compound; symmetry; functional; modulus of rigidity [GPa]; tensile modulus [GPa]
orthorhombic calcium tellurate; Pbcn; r2SCAN; 44; 115
orthorhombic UZr2N3; Pnma; r2SCAN; 128; 324
tetragonal LiCrGeO4; P4322; r2SCAN+U+rVV10; 88; 221
tetragonal Ba3GeO5; I4/mcm; r2SCAN+rVV10; 42; 107
orthorhombic Nb8WMo7O32; Fmm2; r2SCAN+U; 75; 199
orthorhombic Ca3Pd4Ge4; Immm; PBEsol; 46; 120
Sc2WO6; P42/mnm; r2SCAN; 94; 244
cubic Ca3AuN; Pm-3m; r2SCAN+rVV10; 33; 84